DFT results

AlCu [R-3m, No. 166] by GGA-PBEsol => electronic DOS in a window of about ±0.2 eV centered on the Fermi energy 0.327 states/eV per atom, Fermi velocity averaged over the Fermi surface 9.245 10⁵ m/s, direction-averaged Drude plasma frequency 8.359 eV, ab-plane unscreened plasma frequency 8.717 eV, ħω_p,c 7.592 eV, orientationally averaged ρλ figure of merit 7.494 10⁻¹⁶ Ω m²
TiCoNiSi6 [I4mm, No. 107], under uniaxial strain of +4.5% in the [100] direction by CHGNet 0.3.0 (machine-learned potential) => energy difference ΔE with respect to the unstrained lattice 7.113 meV atom⁻¹, applied uniaxial stress (σ > 0 for tension) 3.168 GPa
PbSiN2 [P3m1], +0.5% biaxial strain in the (0001) plane by MACE-MPA-0+D3(BJ) (machine-learned potential) => mean atomic volume 16.0 Å³/atom
Si4GeC2Sn [Pm, No. 6], under biaxial strain of +1.5% in the (100) plane by GGA-PBEsol => longest Sn–neighbour distance in the first coordination sphere 2.226 Å
TiMoC [P31m, No. 157] by GGA-PBEsol => mean atomic volume 12.3 Å³/atom
NaLiTaNbO6 [C2, No. 5], under biaxial strain of -2% in the (100) plane by SevenNet-l3i5 (machine-learned potential) => energy difference ΔE with respect to the unstrained lattice 4.429 meV atom⁻¹, mean in-plane stress σ∥ (positive = tensile) -2.685 GPa
Sc3GaN [Pm-3m, No. 221] by MACE-MPA-0 (machine-learned potential) => bulk elastic modulus 115 GPa
AgInBi2 [Immm], +2% biaxial strain in the (001) plane by PET-OMAD-S (machine-learned potential) => energy difference ΔE with respect to the unstrained lattice 3.231 meV atom⁻¹, mean in-plane stress σ∥ (positive = tensile) 0.943 GPa
Ge2InSb3Se8 [C222, No. 21], in the unit cell of Ge2BiSb3Se8 by GGA-PBEsol => electronic DOS in a window of about ±0.4 eV centered on the Fermi energy 0.294 states/eV per atom
CrPtPdNi [Cmmm, No. 65] by PET-OMat-S (machine-learned potential) => wavenumber of the lowest-lying optical phonon at the Brillouin zone centre (negative if imaginary) 75.72 cm-1
ZnCrF6 [R-3, No. 148] by GGA-PBE => calculated Eg 0.18 eV
ScInAlN3 [P3m1, No. 156] by HSEsol => calculated direct band gap 3.500 eV